DFT results

the solution-phase reaction HF + SiH2F2 → SiHF3 + H2 (solvent: water) (1 mol dm⁻³ in pure water, undissociated forms, no explicit solvent) was studied in PBE0-D3(BJ)/SMD//B3LYP-D4 (remark: checked against only a few measurements; the continuum hydrates HF too weakly), where its G(products) − G(reactants) at 25 °C equals -109.4 kJ mol⁻¹. Within LC-ωPBE-D3(BJ)/SMD//B3LYP-D4, the solution-phase reaction Cl2 + Si(OH)3(SiH3) → SiCl(OH)3 + SiH3Cl (solvent: water) (1 mol dm⁻³ in pure water, undissociated forms, no explicit solvent) (remark: checked against only a few measurements) is found to have a G(products) − G(reactants) at 25 °C of -387.7 kJ mol⁻¹. Within LC-ωPBE-D3(BJ)/SMD//B3LYP-D4, the aqueous reaction Cl2 + SiH2(SiH3)2 → HCl + SiHCl(SiH3)2 (undissociated molecules at 1 mol/L in pure water, no explicit solvent) (remark: checked against only a few measurements) is found to have a G(products) − G(reactants) at 25 °C of -276.9 kJ mol⁻¹. the aqueous reaction H3PO4 + Y(OH)2(OYCl2(H2O))(H2O) → YCl2(OP(O)(OH)2)(H2O) + Y(OH)3(H2O) (1 mol dm⁻³ in pure water, undissociated forms, no explicit solvent) was studied in PBE0-D3(BJ)/SMD//B3LYP-D4 (remark: checked against only a few measurements), where its G(products) − G(reactants) at 25 °C equals -3.9 kJ mol⁻¹. Within PBE0-D3(BJ)/SMD//B3LYP-D4, the aqueous reaction HF + H7F2N3Si3 (SMILES F[Si]1(F)N[SiH2]N[SiH2]N1) → SiF3(NHSiH2NHSiH2NH2) (1 mol dm⁻³ in pure water, undissociated forms, no explicit solvent) (remark: checked against only a few measurements; the continuum hydrates HF too weakly) is found to have a G(products) − G(reactants) at 25 °C of -37.8 kJ mol⁻¹. Within ωB97M-V/SMD//B3LYP-D4, the formation of P(O)(OH)2(OGa(OH)2(H2O)) and Sn(OH)4 from H3PO4 and Sn(OH)3(OGa(OH)2(H2O)) in water (1 mol dm⁻³ in pure water, undissociated forms, no explicit solvent) (remark: checked against only a few measurements) is found to have a G(products) − G(reactants) at 25 °C of -38.0 kJ mol⁻¹ and a reaction energy (electronic, no ZPE or thermal corrections) of -29.0 kJ mol⁻¹. Within PBE0-D3(BJ)/SMD//B3LYP-D4, the solution-phase reaction HCl + Si(OH)(OSiH3)3 → SiH3(OH) + SiCl(OH)(OSiH3)2 (solvent: water) (1 mol dm⁻³ in pure water, undissociated forms, no explicit solvent) (remark: checked against only a few measurements) is found to have a G(products) − G(reactants) at 25 °C of 13.2 kJ mol⁻¹. Within PBE0-D3(BJ)/SMD//B3LYP-D4, the aqueous reaction H2O2 + GeH(OH)(GeH3)2 → H2O + Ge(OH)2(GeH3)2 (undissociated molecules at 1 mol/L in pure water, no explicit solvent) (remark: checked against only a few measurements) is found to have a G(products) − G(reactants) at 25 °C of -369.9 kJ mol⁻¹. the aqueous reaction HCl + GeF(OH)3 → HF + GeCl(OH)3 (undissociated molecules at 1 mol/L in pure water, no explicit solvent) was studied in r2SCAN-D4/SMD//B3LYP-D4 (remark: checked against only a few measurements; the continuum hydrates HF too weakly), where its G(products) − G(reactants) at 25 °C equals -3.9 kJ mol⁻¹. Within ωB97M-V/C-PCM//B3LYP-D4, the solution-phase reaction CH3C(O)OOH + SiH(SiH3)3 → CH3COOH + SiH(SiH3)2(OSiH3) (solvent: water) (1 mol dm⁻³ in pure water, undissociated forms, no explicit solvent) (remark: checked against only a few measurements) is found to have a G(products) − G(reactants) at 25 °C of -481.4 kJ mol⁻¹. the aqueous reaction H2O + H16OSi10 (SMILES O[SiH]1[SiH]2[SiH2][SiH]3[SiH2][SiH]([SiH2]2)[SiH2][SiH]1[SiH2]3) → H16O2Si10 (SMILES O[Si]1(O)[SiH]2[SiH2][SiH]3[SiH2][SiH]([SiH2]2)[SiH2][SiH]1[SiH2]3) + H2 (1 mol dm⁻³ in pure water, undissociated forms, no explicit solvent) was studied in LC-ωPBE-D3(BJ)/SMD//B3LYP-D4 (remark: checked against only a few measurements), where its G(products) − G(reactants) at 25 °C equals -70.9 kJ mol⁻¹. the aqueous reaction H2O2 + Ti(OH)3(OTi(OH)3) → Ti(OH)3(OOH) + Ti(OH)4 (undissociated molecules at 1 mol/L in pure water, no explicit solvent) was studied in r2SCAN-D4/SMD//B3LYP-D4 (remark: checked against only a few measurements), where its G(products) − G(reactants) at 25 °C equals 4.4 kJ mol⁻¹. the aqueous reaction CH3C(O)OOH + GeF3(SiH3) → CH3COOH + GeF3(OSiH3) (undissociated molecules at 1 mol/L in pure water, no explicit solvent) was studied in r2SCAN-D4/SMD//B3LYP-D4 (remark: checked against only a few measurements), where its G(products) − G(reactants) at 25 °C equals -390.5 kJ mol⁻¹. the aqueous reaction Si(OH)2(OSiH3)(CH(CH3)2) + H2O → Si(OH)3(CH(CH3)2) + SiH3(OH) (1 mol dm⁻³ in pure water, undissociated forms, no explicit solvent) was studied in LC-ωPBE-D3(BJ)/SMD//B3LYP-D4 (remark: checked against only a few measurements), where its G(products) − G(reactants) at 25 °C equals 9.7 kJ mol⁻¹. Within DLPNO-CCSD(T)/CBS//B3LYP-D4 plus ωB97M-V/SMD solvation, H2O2 + Zn(OH)(OGa(OH)2(H2O))(H2O)2 → Ga(OH)2(OOH)(H2O) + Zn(OH)2(H2O)2 in aqueous solution (1 mol dm⁻³ in pure water, undissociated forms, no explicit solvent) (remark: checked against only a few measurements) is found to have a G(products) − G(reactants) at 25 °C of 69.3 kJ mol⁻¹. Within LC-ωPBE-D3(BJ)/SMD//B3LYP-D4, the aqueous reaction HF + Si(NH2)2(NHSiH3)2 → NH3 + SiF(NH2)(NHSiH3)2 (undissociated molecules at 1 mol/L in pure water, no explicit solvent) (remark: checked against only a few measurements; the continuum hydrates HF too weakly) is found to have a G(products) − G(reactants) at 25 °C of -90.0 kJ mol⁻¹.